clean Ge(100)-p(2×2) surface with asymmetric dimers, surface Ge atom (bonded to 3 Ge, and to N of the adsorbate; 0.4 Å below the adsorbate-free surface's top heavy atom) beside the adsorbed product of the step ZrCp(NMe2)3 → Zr(C5H5)(NMe2)2* + NMe2*, adsorbate coverage of 0.78 per nm² by PBEsol ΔSCF on r²SCAN+rVV10 geometries (remark: its lab check passed, but had no case like this; a 3p hole stands in for the 3d one; the product may have lower forms) → Ge 3d5/2 core-level binding energy (CLBE, from the surface's pre-adsorption vacuum level, aligned to one measured peak) 33.79 eV, E_B(Ge 3d5/2) − E_B(substrate Ge 3d5/2) -0.03 eV